First-principles data

formula  theory  calculated band gap Eg [eV]  measured
InP  PW91  0.39  band gap 1.35 eV (300 K)